At the HSEsol level, triclinic ordered Ru2Ta1.5Nb0.5C3 [P1] (remark: doubtful: it includes the strain energy of another functional's geometry) shows an energy of mixing from Ru2Ta2C3 and Ru2Nb2C3 in the C2/m structure of -0.514 meV/atom.